intermetallic Fe2Pt3Ni3 (P4mm) by PBE → lattice constant a 3.796 Å, c lattice constant 7.307 Å
Zr2TiS3Se3 (P3m1), Sc_{Zr} (site 2 of 2), substituted fraction x = 1/8 by PBE+D3(BJ) → lattice constant a 3.610 Å, c lattice constant 17.30 Å, average distance from the impurity site to the 6 nearest atoms 2.603 Å, change in average atomic volume -1.115 %